{"formula": "periclase (MgO)", "case": "point defect Au_Mg, net spin 0 μB at charge +3 and 1 μB at charge +2", "xc": "HISS", "remark": "such values missed their lab check", "0 K emission peak width (FWHM) for capture of a CBM electron by the +3 charge state [eV]": 0.86}
{"formula": "4H-SiC", "case": "(Mg_Si + F_i) complex, on the quasi-cubic site of Si, net spin 1 μB at charge 0 and 0 μB at charge -1", "xc": "HSE06", "remark": "such values missed their lab check", "0 K emission peak width (FWHM) for capture of a CBM electron by the 0 charge state [eV]": 0.31}
{"formula": "rutile SnO2", "sg": "P42/mnm", "case": "Zn on Sn's site, net spin 1 μB at charge -1 and 0 μB at charge -2", "xc": "HISS", "remark": "such values missed their lab check", "0 K emission peak width (FWHM) for capture of a CBM electron by the -1 charge state [eV]": 0.54}
{"formula": "baddeleyite-type HfO2", "case": "point defect Fe_i, net spin 4 μB at charge +2 and 3 μB at charge +1", "xc": "r2SCAN", "remark": "the spin is unsure; a lower electronic state was found; such values missed their lab check", "0 K emission peak width (FWHM) for capture of a CBM electron by the +2 charge state [eV]": 0.48}
{"formula": "wurtzite AlN", "case": "point defect Tc_Al, net spin 4 μB at charge 0 and 5 μB at charge -1, in a metastable form at charge 0", "xc": "HSE06", "remark": "such values missed their lab check", "0 K emission peak width (FWHM) for capture of a CBM electron by the 0 charge state [eV]": 0.53, "0 K emission peak width (FWHM) for capture of a VBM hole by the -1 charge state [eV]": 0.51}
{"formula": "2H-WSe2", "case": "point defect Re_W, net spin 0 μB at charge +1 and 1 μB at charge 0", "xc": "HSE06", "remark": "such values missed their lab check", "0 K emission peak width (FWHM) for capture of a VBM hole by the 0 charge state [eV]": 0.16}
{"formula": "β-Ga2O3", "sg": "C2/m", "case": "point defect Rh_Ga, on the Ga site with 6 O neighbours at a mean 2.00 Å, net spin 2 μB at charge +2 and 1 μB at charge +1", "xc": "r2SCAN", "remark": "one charge would lose its carrier to a band; such values missed their lab check", "0 K emission peak width (FWHM) for capture of a CBM electron by the +2 charge state [eV]": 0.45}
{"formula": "α-Al2O3", "sg": "R-3c", "case": "point defect Nb_Al, net spin 1 μB at charge +1 and 2 μB at charge 0", "xc": "HISS", "remark": "such values missed their lab check", "0 K emission peak width (FWHM) for capture of a CBM electron by the +1 charge state [eV]": 0.77, "0 K emission peak width (FWHM) for capture of a VBM hole by the 0 charge state [eV]": 0.73}